Calculated properties

formula; symmetry; system; method; surface energy [J m-2]
Al6Cu2AgNi; Cm, #8; (010) surface, t_film = 8.2 Å; DFT (r2SCAN); 1.21